Simulation summary

* amorphous Si81Ca19 oxide: r2SCAN+rVV10 (remark: a learned potential made the glass; the cells have voids) mass density ρm 2.44 g/cm³
* amorphous Bi25.3Pb18.3O56.3: r2SCAN+rVV10 (remark: a learned potential made the glass) mass density ρm 8.37 g/cm³
* amorphous molybdenum-iridium (71 at.% Mo and 29 at.% Ir): r2SCAN (remark: a learned potential made the glass) dens. 13.129 g/cm³, mean coordination number ⟨r⟩ 12.497, avg. bond length 2.837 Å, E_form 0.082 eV per atom
* amorphous arsenic-selenium (19 at.% As and 81 at.% Se): r2SCAN+rVV10 (remark: a learned potential made the glass) mass density ρm 4.33 g/cm³